Relaxed structures from a DFT study of these cases:
- C on O's site with added H near the interface of amorphous Al2O3 on amorphous InGaZnO4
- C on O's site near the interface of amorphous Al2O3 on amorphous InGaZnO4

They can include metastable forms and reference structures, such as a clean host or a free molecule. Learned potentials proposed many of the starting structures, and made any amorphous part.

A periodic cell (Al52CGa20HIn20O157Zn20, charge +7), relaxed in r2SCAN:
271
Lattice="11 0 0 0 11 0 0 0 25.6374" pbc="T T T"
In 2.501 3.94 0.338
O 0.564 10.293 0.345
O 7.468 9.306 0.356
In 9.434 9.871 0.484
Zn 3.516 0.729 0.571
Zn 5.95 10.397 0.815
O 5.954 7.135 0.904
In 3.667 7.518 0.926
O 5.715 3.069 1.148
Ga 5.572 5.015 1.075
O 3.793 5.422 1.15
O 9.096 4.241 1.292
O 1.614 8.135 1.278
O 3.869 9.894 1.322
Zn 10.809 3.38 1.365
O 0.018 1.466 1.549
In 0.485 6.416 1.526
O 2.99 2.266 1.588
Zn 1.835 10.038 1.843
O 1.04 4.512 2.272
O 8.913 10.814 2.429
H 8.117 1.766 2.482
O 9.626 6.816 2.493
Ga 5.824 1.979 2.59
O 5.973 0.099 2.663
Zn 8.209 4.49 2.941
O 6.352 5.251 2.888
Ga 10.303 0.814 3.029
In 6.375 7.35 2.971
O 4.285 7.695 2.953
O 7.627 2.364 3.073
C 9.498 7.89 3.145
Ga 2.851 1.929 3.362
O 10.463 8.716 3.399
In 4.284 9.797 3.432
O 2.509 0.06 3.487
O 8.304 8.197 3.558
O 1.329 6.637 3.702
O 4.629 2.328 3.917
Ga 1.577 4.751 4.031
In 7.608 10.33 4.105
Zn 3.25 6.914 4.34
O 1.672 2.857 4.365
Zn 5.189 4.636 4.521
O 5.998 8.923 4.457
O 10.109 1.48 4.649
Ga 0.89 8.172 4.599
O 8.923 4.429 4.677
O 3.347 5.059 4.731
O 2.643 8.79 4.905
Zn 7.956 2.354 5.085
O 6.72 0.75 5.451
Zn 10.416 3.369 5.517
O 6.326 3.488 5.568
Zn 2.755 10.67 5.748
Ga 5.268 1.917 5.819
O 0.777 4.698 5.828
O 8.766 10.089 5.885
O 5.91 6.169 6.048
O 3.486 1.467 6.137
O 10.982 7.999 6.128
In 7.82 5.034 6.317
In 2.354 3.281 6.375
In 5.395 8.16 6.448
In 10.128 0.619 6.665
O 9.029 2.563 6.721
O 4.653 10.153 6.7
O 0.977 10.472 6.729
Zn 0.271 6.142 6.983
In 9.078 8.302 6.985
O 0.785 2.265 7.431
O 9.298 6.193 7.353
In 6.907 10.752 7.427
O 3.994 3.79 7.534
O 7.12 8.6 7.641
O 6.016 1.74 7.828
Zn 5.405 5.099 7.791
O 1.732 7.092 7.799
Ga 1.012 8.806 7.806
Zn 1.718 0.655 8.171
O 8.763 0.385 8.338
O 7.262 4.496 8.26
O 4.514 8.237 8.431
Ga 4.118 10.108 8.542
In 7.934 2.504 8.57
Ga 4.476 2.418 8.659
O 10.303 8.801 8.658
O 3.486 0.911 9.047
Zn 3.156 6.958 9.004
O 2.28 9.675 8.95
Zn 8.881 5.412 9.273
O 5.141 6.042 9.431
O 5.848 10.306 9.443
In 0.34 2.83 9.476
O 0.418 0.728 9.74
O 9.435 3.526 9.677
In 6.236 8.062 9.696
O 1.977 3.824 10.055
O 8.041 7.084 10.185
Ga 9.849 7.807 10.188
O 4.689 3.205 10.328
O 10.648 6.195 10.27
In 9.531 0.103 10.368
O 7.841 1.509 10.56
Zn 2.124 10.727 10.634
Zn 6.122 0.713 10.743
Ga 4.487 5.072 10.872
O 2.959 6.536 10.864
Ga 3.08 2.779 11.266
O 9.704 9.267 11.298
In 1.175 5.317 11.488
O 2.215 1.302 11.765
In 8.99 2.859 11.818
O 5.64 8.64 11.934
O 3.086 9.517 11.868
Zn 7.438 6.338 12.038
Ga 4.076 7.561 12.011
O 10.946 3.565 12.14
O 5.379 6.052 12.205
O 10.035 0.968 12.346
O 5.093 1.186 12.257
O 3.24 4.307 12.266
O 8.063 4.604 12.41
Zn 4.636 10.375 12.732
Ga 0.794 1.228 12.937
Ga 9.675 8.93 13.115
O 8.122 7.843 13.191
O 0.411 8.198 13.308
Ga 2.075 9.105 13.397
O 0.697 5.522 13.534
O 3.161 7.456 13.548
Ga 5.92 2.002 13.675
O 7.801 2.157 13.683
Zn 4.337 4.922 13.69
Ga 6.52 8.507 13.77
O 1.282 10.736 13.919
O 5.866 3.796 13.987
Al 10.998 3.974 13.991
Al 7.673 4.136 14.079
O 6.098 10.264 14.113
O 0.777 2.413 14.301
Al 0.571 6.915 14.545
O 9.437 10.033 14.548
O 9.364 3.838 14.783
In 9.245 1.133 14.897
O 7.359 5.66 15.03
O 3.03 9.347 15.095
O 5.666 7.709 15.275
O 5.272 1.525 15.375
O 4.063 5.795 15.411
O 10.11 7.277 15.442
Al 3.545 7.609 15.371
Al 6.101 0.008 15.732
O 3.003 3.487 15.746
O 1.866 6.839 15.692
Al 1.824 10.508 15.658
O 0.584 4.309 15.942
Al 5.766 5.841 15.921
Al 1.339 2.57 16.048
Al 8.576 6.565 16.003
Al 9.791 9.017 15.985
Al 2.326 5.12 16.072
O 7.758 0.376 16.258
O 2.183 1.06 16.289
Al 4.545 2.866 16.386
O 8.172 8.323 16.365
O 0.374 9.716 16.411
O 10.475 1.963 16.52
Al 9.797 3.7 16.646
O 5.706 4.204 16.788
O 5.483 9.83 16.867
Al 6.515 8.336 16.979
O 8.908 5.244 17.136
O 8.059 2.897 17.214
O 3.851 7.751 17.278
O 6.628 6.5 17.412
Al 7.276 4.41 17.613
O 2.642 10.225 17.731
Al 7.857 1.26 17.796
O 2.332 5.316 17.83
O 4.223 2.018 17.885
Al 4.11 9.383 17.866
O 1.493 2.664 18.032
Al 2.572 1.121 18.127
Al 0.902 9.646 18.132
Al 2.683 6.941 18.354
O 10.328 3.688 18.512
Al 10.844 1.901 18.629
O 1.294 7.975 18.601
O 6.442 0.649 18.681
O 10.164 9.186 18.682
O 9.267 0.954 18.806
Al 1.19 4.336 18.796
O 6.773 8.595 18.76
O 0.809 0.306 18.859
Al 7.244 6.88 19.153
O 7.478 4.785 19.343
O 8.99 6.858 19.313
Al 5.026 1.602 19.42
Al 9.448 5.086 19.384
Al 10.676 7.555 19.418
O 0.224 5.75 19.54
O 4.557 9.424 19.645
Al 9.448 10.432 19.686
Al 6.374 10.083 19.779
O 3.336 0.937 19.867
O 3.579 6.776 19.867
O 2.189 4.182 20.301
O 5.877 2.911 20.42
O 6.037 6.489 20.406
O 0.452 2.078 20.457
O 7.965 10.238 20.546
Al 0.921 0.345 20.734
Al 4.88 7.846 20.704
Al 6.135 4.723 20.753
O 5.561 0.413 20.929
O 2.021 9.886 20.911
Al 3.726 10.523 20.937
Al 3.036 5.557 21.022
O 9.601 4.806 21.143
O 0 7.744 21.142
O 10.381 10.557 21.134
Al 1.416 3.101 21.467
O 6.186 8.824 21.578
Al 6.509 1.76 21.667
Al 0.119 5.906 21.672
O 4.46 4.758 21.784
Al 1.648 8.279 21.8
O 1.881 6.45 21.97
O 3.655 8.301 21.985
Al 7.652 9.569 22.133
O 8.202 2.19 22.21
Al 8.704 3.926 22.301
O 7.107 4.758 22.315
O 2.797 2.456 22.405
O 0.921 0.613 22.609
O 0.681 4.215 22.55
O 3.845 10.909 22.785
Al 4.192 3.39 22.878
Al 10.651 10.275 22.851
O 7.122 0.033 23.147
O 5.587 2.269 23.111
O 9.118 9.133 23.064
Al 2.481 0.926 23.236
O 10.421 6.213 23.341
O 0.841 9.018 23.361
Al 4.205 8.118 23.611
Al 8.35 1.234 23.741
Al 6.671 5.777 23.674
Al 5.382 10.907 23.67
Al 9.525 7.569 23.879
O 9.318 3.974 23.973
O 5.323 6.815 23.983
Al 0.055 4.616 24.131
O 7.833 7.049 24.208
O 9.871 0.445 24.359
O 5.41 9.255 24.374
O 4.107 3.499 24.643
O 2.866 8.127 24.736
O 2.168 0.937 24.918
Al 5.697 2.571 25.006
O 7.553 2.092 25.062
O 6.616 4.648 25.095
Al 6.571 8.006 25.073
Al 1.136 8.646 25.097
O 5.232 0.801 25.233
O 0.499 2.975 25.162
Al 0.461 1.136 25.383
Ga 8.247 3.769 25.427
O 1.053 5.46 25.388
O 10.347 8.048 25.419

A periodic cell (Al52CGa20HIn20O157Zn20, charge +6, net moment 1 μB), relaxed in r2SCAN:
271
Lattice="11 0 0 0 11 0 0 0 25.6374" pbc="T T T"
O 0.507 10.1 0.229
O 7.493 9.292 0.255
In 2.469 3.862 0.392
In 9.469 9.636 0.591
Zn 3.427 0.605 0.694
Zn 6.287 10.623 0.79
O 5.935 7.085 1.017
In 3.614 7.461 1.033
O 5.693 3.015 1.119
Ga 5.57 5.012 1.09
O 3.766 5.348 1.158
O 1.485 7.888 1.17
In 0.285 6.258 1.34
O 8.999 3.767 1.453
O 3.515 9.844 1.5
O 10.953 1.156 1.607
Zn 10.822 3.059 1.571
O 2.915 2.208 1.658
Zn 1.628 9.728 1.891
O 0.91 4.472 2.257
O 9.356 6.551 2.306
H 8.295 2.374 2.516
O 5.906 0.175 2.567
Ga 5.903 2.046 2.61
O 9.029 10.33 2.555
Zn 8.278 4.735 2.947
O 6.339 5.12 2.852
O 4.199 7.666 3.022
Ga 10.491 0.312 3.189
O 7.687 2.055 3.213
In 6.228 7.221 3.288
C 9.358 7.355 3.321
Ga 2.914 2.04 3.471
In 4.319 9.822 3.486
O 1.234 6.763 3.632
O 0.64 9.796 3.566
O 4.719 2.526 3.927
O 2.957 0.303 4.003
Ga 1.513 4.876 3.975
O 8.29 7.542 3.953
Ga 0.027 8.086 4.135
In 7.562 10.587 4.078
O 6.115 9.103 4.357
O 1.78 3.027 4.457
Zn 2.998 7.125 4.497
O 10.289 1.387 4.624
Zn 5.168 4.748 4.552
O 8.939 4.399 4.681
O 3.296 5.22 4.758
Zn 8.062 2.596 5.138
Zn 1.929 10.188 5.176
O 3.331 8.809 5.284
O 6.056 6.488 5.465
O 6.792 0.944 5.568
Zn 10.729 3.193 5.57
Ga 5.327 2.05 5.697
O 6.324 3.654 5.698
O 0.719 4.884 5.729
O 8.819 10.116 5.699
O 10.948 8.205 5.937
In 7.777 5.314 6.168
In 5.253 8.373 6.33
In 2.556 3.901 6.412
In 10.046 0.554 6.634
O 3.765 2.075 6.614
O 9.216 2.533 6.746
Zn 0.22 6.366 6.795
O 0.998 10.621 6.8
In 9.036 8.425 6.916
O 4.855 10.429 6.914
O 1.045 2.573 7.257
O 9.295 6.349 7.25
Zn 2.212 1.003 7.477
O 7.089 8.674 7.582
In 6.809 10.862 7.566
O 1.663 7.236 7.686
Ga 1.022 8.966 7.82
O 3.965 4.328 7.876
O 7.449 4.63 8.136
Zn 5.622 5.117 8.228
O 8.716 0.365 8.322
O 6.115 1.834 8.373
O 4.546 8.146 8.353
Ga 4.385 2.57 8.524
In 8.072 2.616 8.542
O 10.307 8.891 8.594
Ga 4.131 10.103 8.609
O 3.409 0.99 9.042
Zn 2.958 7.252 9.037
O 2.362 9.539 9.035
In 0.404 2.814 9.242
Zn 9.014 5.538 9.184
O 0.351 0.773 9.61
O 9.558 3.652 9.636
In 6.317 8.142 9.636
O 5.776 10.287 9.608
O 5.642 6.114 9.814
O 1.908 3.848 10.065
O 8.161 7.178 10.148
Ga 9.922 7.902 10.148
O 10.768 6.312 10.246
O 4.646 3.297 10.309
In 9.535 0.177 10.382
Zn 2.072 10.915 10.41
Zn 6.076 1.108 10.46
O 7.954 1.618 10.556
O 3.061 6.537 10.787
Ga 4.508 5.142 10.939
Ga 3.047 2.833 11.213
O 9.767 9.339 11.29
In 1.17 5.308 11.492
O 2.202 1.337 11.727
In 9.037 2.958 11.779
O 3.13 9.541 11.803
Zn 7.367 6.346 11.911
Ga 4.084 7.591 12.022
O 5.681 8.604 11.955
O 5.164 1.241 12.156
O 10.931 3.634 12.217
O 3.174 4.33 12.278
O 10.027 1.026 12.449
O 8.011 4.636 12.403
O 5.315 6.065 12.394
Zn 4.798 10.392 12.443
Ga 0.816 1.28 12.92
Ga 9.675 8.897 13.075
O 8.138 7.801 13.173
O 0.435 8.233 13.297
Ga 2.119 9.172 13.32
O 3.104 7.476 13.536
Ga 5.922 1.996 13.628
O 0.776 5.53 13.585
O 7.795 2.209 13.691
Zn 4.288 4.889 13.71
Ga 6.529 8.483 13.737
O 1.283 10.765 13.885
O 5.83 3.779 14.035
Al 0.005 4.006 14.024
Al 7.65 4.13 14.067
O 6.132 10.248 14.068
O 0.776 2.428 14.322
Al 0.63 6.961 14.524
O 9.419 9.994 14.52
In 9.259 1.1 14.773
O 9.362 3.901 14.804
O 7.355 5.618 15.083
O 2.997 9.339 15.113
O 5.262 1.495 15.332
O 5.673 7.69 15.274
O 4.027 5.792 15.428
O 10.14 7.259 15.419
Al 3.518 7.611 15.35
Al 1.782 10.503 15.594
O 1.858 6.843 15.749
Al 6.108 10.983 15.672
O 2.984 3.468 15.76
Al 5.74 5.829 15.905
Al 9.779 8.991 15.942
O 0.574 4.288 15.996
Al 8.622 6.521 15.964
Al 1.324 2.547 16.055
Al 2.306 5.105 16.078
O 7.764 0.381 16.208
O 2.154 1.02 16.297
Al 4.55 2.841 16.331
O 8.187 8.262 16.371
O 0.354 9.707 16.389
O 10.449 1.937 16.524
Al 9.78 3.679 16.64
O 5.672 4.187 16.788
Al 6.512 8.302 16.942
O 5.501 9.823 16.855
O 8.053 2.914 17.227
O 8.926 5.257 17.194
O 3.86 7.74 17.278
O 6.584 6.465 17.432
Al 7.242 4.429 17.585
Al 7.872 1.251 17.742
O 4.226 1.985 17.837
Al 4.123 9.369 17.85
O 2.645 10.196 17.79
O 2.29 5.283 17.856
O 1.482 2.61 18.05
Al 2.579 1.087 18.104
Al 0.892 9.607 18.092
Al 2.665 6.926 18.303
O 10.329 3.654 18.525
O 1.236 7.91 18.527
Al 10.827 1.837 18.604
O 6.46 0.652 18.662
O 6.773 8.582 18.738
O 10.127 9.132 18.655
O 9.242 0.905 18.807
Al 1.145 4.28 18.784
O 0.773 0.233 18.862
Al 7.198 6.862 19.145
O 7.434 4.757 19.336
Al 10.63 7.496 19.317
Al 5.034 1.612 19.368
Al 9.364 5.016 19.371
O 8.943 6.821 19.407
O 0.146 5.719 19.623
O 4.571 9.401 19.659
Al 6.378 10.09 19.713
Al 9.422 10.375 19.679
O 3.339 0.963 19.843
O 3.51 6.775 19.855
O 2.106 4.135 20.315
O 5.831 2.897 20.424
O 5.979 6.458 20.384
O 0.421 1.976 20.458
O 7.939 10.157 20.558
Al 0.917 0.247 20.724
Al 6.094 4.702 20.75
Al 4.841 7.814 20.726
O 5.551 0.389 20.895
O 2.101 9.849 20.906
Al 3.77 10.582 20.904
Al 2.968 5.532 20.973
O 9.545 4.585 21.111
O 0.092 7.814 21.052
O 10.405 10.384 21.117
Al 1.413 2.971 21.456
Al 6.43 1.736 21.685
Al 0.028 5.61 21.657
O 6.114 8.737 21.665
O 4.367 4.739 21.776
O 1.682 6.417 21.844
Al 1.74 8.293 21.834
O 3.608 8.089 22.056
Al 7.601 9.471 22.142
O 8.13 2.08 22.228
Al 8.62 3.809 22.326
O 7.068 4.714 22.312
O 2.788 2.369 22.41
O 0.93 0.515 22.585
O 0.648 4.064 22.561
O 3.847 10.839 22.773
Al 4.137 3.371 22.895
Al 10.625 10.21 22.879
O 9.105 8.997 22.996
O 5.555 2.293 23.119
O 10.294 6.068 23.231
O 7.047 10.904 23.177
Al 2.469 0.843 23.273
O 0.834 8.922 23.326
Al 8.294 1.09 23.745
Al 6.673 5.681 23.73
Al 4.198 7.934 23.674
Al 5.327 10.711 23.732
Al 9.456 7.438 23.837
O 9.238 3.841 24.006
O 5.284 6.636 24.054
Al 10.994 4.361 24.161
O 9.842 0.335 24.275
O 7.782 6.984 24.253
O 5.343 9.098 24.444
O 4.039 3.432 24.657
O 2.847 7.992 24.759
O 2.133 0.848 24.951
Al 5.608 2.475 25.008
O 7.476 1.913 25.076
O 6.659 4.565 25.136
Al 1.119 8.486 25.053
O 5.141 0.695 25.236
O 0.383 2.812 25.241
Al 6.531 7.917 25.181
O 1.014 5.296 25.281
Al 0.413 0.973 25.442
O 10.315 7.831 25.366
Ga 8.202 3.563 25.5

A periodic cell (Al52CGa20HIn20O157Zn20, charge +7), relaxed in HSE06:
271
Lattice="11 0 0 0 11 0 0 0 25.6374" pbc="T T T"
In 2.546 3.837 0.227
O 7.539 9.267 0.315
O 0.55 10.149 0.328
In 9.485 9.777 0.538
Zn 3.415 0.56 0.663
Zn 6.269 10.583 0.694
Ga 5.6 5.008 1.026
O 5.91 7.144 0.996
In 3.617 7.409 1.013
O 5.733 3.019 1.051
O 3.793 5.309 1.101
In 0.132 6.369 1.12
O 1.519 7.854 1.249
Zn 10.887 3.247 1.448
O 8.982 3.649 1.442
O 0.012 1.335 1.609
O 2.948 2.232 1.606
O 3.431 9.862 1.571
Zn 1.545 9.665 2.033
O 9.18 6.364 2.096
O 0.743 4.766 2.345
O 5.957 0.171 2.496
Ga 5.966 2.034 2.519
H 8.322 2.369 2.46
O 9.161 10.434 2.586
O 6.365 5.13 2.791
Zn 8.283 4.623 2.945
O 4.179 7.617 3.017
C 9.288 7.179 3.078
Ga 10.512 0.628 3.197
O 7.719 2.071 3.176
In 6.247 7.224 3.196
O 10.431 7.728 3.259
Ga 3.053 1.996 3.393
In 4.373 9.774 3.428
O 0.706 10.203 3.722
O 4.815 2.585 3.848
O 8.322 7.438 3.839
Ga 1.58 4.649 3.903
In 7.571 10.624 3.982
O 3.276 0.356 4.117
O 6.176 9.091 4.28
O 1.859 2.904 4.391
Zn 5.221 4.67 4.423
O 3.267 5.195 4.606
Zn 3.241 7.053 4.647
Ga 10.477 9.1 4.567
O 10.155 1.56 4.726
O 8.933 4.41 4.729
Zn 8.092 2.567 5.162
O 3.367 8.777 5.273
Zn 2.207 10.402 5.332
O 5.982 6.486 5.379
O 9.084 9.994 5.402
O 6.84 0.89 5.548
Ga 5.375 2.042 5.628
Zn 10.588 3.362 5.647
O 0.761 4.962 5.556
O 6.369 3.644 5.654
In 7.744 5.434 6.105
O 10.96 8.295 6.104
In 2.575 3.804 6.349
In 5.312 8.384 6.299
O 3.856 2.102 6.588
Zn 0.209 6.412 6.692
In 10.114 0.67 6.782
O 1.03 10.626 6.804
O 9.125 2.531 6.909
O 4.847 10.409 6.869
O 0.995 2.743 7.208
O 9.283 6.439 7.221
In 9.06 8.601 7.221
O 7.045 8.622 7.537
In 6.728 10.892 7.604
O 1.704 7.188 7.659
O 3.883 4.356 7.84
Ga 1.065 8.917 7.806
Zn 1.81 0.997 7.992
O 7.328 4.788 8.042
O 8.719 10.777 8.105
Zn 5.489 5.229 8.169
O 4.523 8.117 8.309
O 6.112 1.837 8.365
Ga 4.36 2.557 8.451
Ga 4.106 10.06 8.53
In 7.916 2.843 8.576
O 10.462 8.868 8.779
O 3.417 0.996 9.047
O 10.998 1.054 8.956
Zn 2.985 7.107 9.021
O 2.351 9.614 9.04
In 0.215 3.128 9.132
Zn 8.884 5.684 9.125
O 5.737 10.25 9.572
O 9.396 3.853 9.656
In 6.286 8.121 9.653
O 5.618 6.117 9.815
O 1.801 3.884 10.053
In 9.626 0.089 10.187
O 4.574 3.286 10.248
O 8.177 7.232 10.166
O 8.032 1.563 10.336
O 10.838 6.309 10.334
Ga 9.996 7.87 10.304
Zn 6.144 1.044 10.473
Zn 2.489 10.744 10.638
O 3.104 6.511 10.814
Ga 4.515 5.093 10.95
Ga 2.949 2.842 11.117
O 9.774 9.355 11.337
O 2.105 1.328 11.597
In 1.161 5.295 11.587
In 9.054 2.858 11.771
O 3.235 9.493 11.914
O 10.164 0.995 12.034
Zn 7.426 6.308 11.991
O 5.74 8.515 12.008
Ga 4.159 7.487 12.088
O 5.288 1.141 12.173
O 10.904 3.625 12.254
O 3.158 4.266 12.268
O 8.029 4.552 12.398
O 5.343 5.957 12.407
Zn 4.926 10.307 12.568
Ga 0.788 1.205 12.89
Ga 9.701 8.945 13.13
O 8.192 7.797 13.208
O 0.435 8.206 13.354
Ga 2.142 9.094 13.387
O 0.729 5.496 13.636
O 3.129 7.423 13.557
Ga 6.009 1.905 13.666
O 7.899 2.087 13.665
Zn 4.308 4.747 13.729
Ga 6.591 8.424 13.832
O 1.335 10.729 13.871
O 5.898 3.685 14.022
Al 10.971 3.952 14.062
Al 7.68 4.103 14.076
O 6.188 10.189 14.15
O 0.628 2.298 14.337
Al 0.59 6.922 14.586
O 9.458 10.048 14.571
O 9.337 3.832 14.855
In 9.237 1.127 15.005
O 7.355 5.612 15.054
O 2.987 9.278 15.138
O 5.667 7.643 15.305
O 5.291 1.448 15.357
O 4.043 5.728 15.417
Al 3.519 7.546 15.385
O 10.113 7.248 15.476
Al 1.789 10.461 15.628
O 2.991 3.412 15.736
O 1.862 6.785 15.754
Al 6.111 10.937 15.752
Al 5.75 5.784 15.92
O 0.581 4.229 15.97
Al 8.582 6.51 16.014
Al 9.771 8.98 15.989
Al 1.309 2.502 16.068
Al 2.32 5.054 16.083
O 7.75 0.342 16.31
O 2.149 0.991 16.3
Al 4.547 2.787 16.369
O 8.151 8.271 16.362
O 0.356 9.675 16.415
O 10.451 1.92 16.594
Al 9.778 3.661 16.698
O 5.688 4.141 16.788
O 5.481 9.768 16.889
Al 6.494 8.258 16.992
O 8.906 5.21 17.183
O 8.046 2.862 17.268
O 3.851 7.686 17.296
O 6.618 6.42 17.431
Al 7.251 4.385 17.618
Al 7.839 1.222 17.844
O 2.312 5.244 17.846
O 2.635 10.166 17.768
O 4.217 1.937 17.872
Al 4.099 9.32 17.872
O 1.484 2.594 18.048
Al 2.557 1.049 18.127
Al 0.893 9.576 18.13
Al 2.661 6.878 18.348
O 10.327 3.636 18.543
Al 10.833 1.831 18.636
O 1.27 7.904 18.61
O 6.431 0.587 18.714
O 10.152 9.117 18.692
O 9.251 0.896 18.838
Al 1.171 4.266 18.808
O 6.749 8.515 18.773
O 0.787 0.228 18.865
Al 7.225 6.807 19.175
Al 5.01 1.534 19.416
O 7.449 4.733 19.359
Al 9.424 5.025 19.403
O 8.971 6.796 19.36
Al 10.66 7.493 19.444
O 0.206 5.679 19.585
O 4.539 9.351 19.661
Al 9.439 10.364 19.693
Al 6.355 10.001 19.794
O 3.323 0.881 19.869
O 3.547 6.717 19.874
O 2.177 4.102 20.304
O 5.863 2.833 20.435
O 6.014 6.422 20.428
O 0.446 1.982 20.458
O 7.952 10.158 20.55
Al 0.911 0.251 20.732
Al 4.854 7.773 20.719
Al 6.122 4.656 20.765
O 5.537 0.329 20.939
O 2.022 9.793 20.917
Al 3.709 10.467 20.926
Al 3.015 5.485 21.015
O 10.372 10.473 21.139
O 9.557 4.717 21.157
O 10.99 7.662 21.171
Al 1.415 3.001 21.449
O 6.164 8.758 21.584
Al 6.502 1.663 21.654
Al 0.096 5.806 21.664
O 4.444 4.676 21.756
Al 1.653 8.178 21.805
O 1.852 6.343 21.983
O 3.642 8.167 22.031
Al 7.641 9.481 22.133
O 8.181 2.1 22.212
Al 8.674 3.837 22.322
O 7.084 4.682 22.346
O 2.779 2.369 22.415
O 0.636 4.089 22.521
O 0.917 0.514 22.605
Al 4.2 3.291 22.815
O 3.811 10.814 22.776
Al 10.657 10.187 22.852
O 9.126 9.057 23.042
O 5.56 2.144 23.091
O 7.104 10.932 23.145
Al 2.461 0.839 23.253
O 10.363 6.074 23.344
O 0.842 8.917 23.368
Al 5.35 10.798 23.638
Al 8.345 1.121 23.723
Al 6.696 5.732 23.698
Al 4.217 8.023 23.651
Al 9.513 7.487 23.82
O 9.287 3.817 24.011
O 5.322 6.721 24.046
Al 0.022 4.434 24.096
O 7.818 7.037 24.203
O 9.86 0.36 24.375
O 5.415 9.175 24.39
O 4.136 3.436 24.579
O 2.904 8.088 24.806
O 2.147 0.862 24.934
O 7.474 1.935 25.027
Al 5.632 2.421 24.963
O 6.731 4.672 25.147
Al 6.553 7.944 25.138
Al 1.183 8.59 25.089
O 5.131 0.684 25.219
O 0.492 2.865 25.211
O 1.058 5.282 25.293
O 10.339 7.913 25.391
Al 0.452 1.026 25.453
Ga 8.204 3.579 25.465
